At the r²SCAN on HSE06 geometries level, N-site Sb in wurtzite aluminum nitride (charge +1, spin 1/2, about C3v symmetry, nucleus: N with 4 Al at 1.87 to 1.90 Å, 3.07 Å from the atom with the most spin, mean of 3 alike) (remark: in a test radical the isotropic part was over 25% off the all-electron value) shows an isotropic ¹⁴N hyperfine coupling a of 15.0 MHz and an axial ¹⁴N hyperfine coupling b (A∥ = a + 2b) of 4.15 MHz.